Calculated properties

crystal & space group & system & theory & surface energy [J/m2] \\
\hline
AgAlSe$_{2}$ (silver aluminum diselenide) & R$\bar{3}$m & (01$\bar{1}$8) surface, Se-terminated, with AgAl beneath & r2SCAN meta-GGA & 0.32 \\